DFT results

With r²SCAN, we obtain for V2TaNbC4 (Pmmm) a formation energy per atom of -0.59 eV per atom.
Calculations on ScZnPO (No. 166) with MACE-MPA-0+D3(BJ) (machine-learned potential) yield a formation energy per atom of -1.84 eV per atom.
Calculations on Sn5Ge4C3 (No. 8) with PET-OMat-S (machine-learned potential) yield a formation energy per atom of 0.45 eV per atom.
With DFT-LDA, we obtain for Ti4Si3GeTe4 (I-42m) (remark: doubtful: it includes the strain energy of another functional's geometry) a formation energy per atom of -0.69 eV per atom.
Calculations on Ba2Ag2Bi2Se5S (No. 6) with r²SCAN yield a formation energy per atom of -1.03 eV per atom.
Calculations on BaAl2Te4 (No. 97) with r²SCAN yield a formation energy per atom of -1.07 eV per atom.
Calculations on Ga3B2As5 (No. 44) with DFT-LDA yield a formation energy per atom of -0.11 eV per atom.
Calculations on AgCu7 (No. 123) with SevenNet-l3i5 (machine-learned potential) yield a formation energy per atom of 0.04 eV per atom.
With vdW-DF2, we obtain for ordered AlP0.4As0.6 (No. 119) a formation energy per atom of -0.74 eV per atom.
Calculations on Sr2MgAlIn2 (Cm) with DFT-LDA (remark: doubtful: it includes the strain energy of another functional's geometry) yield a formation energy per atom of -0.39 eV per atom.
With DFT-LDA, we obtain for barium hexafluorohafnate (No. 166) a formation energy per atom of -4.06 eV per atom.
With GGA-PBEsol, we obtain for MgSm2Y (No. 99) a formation energy per atom of -0.03 eV per atom.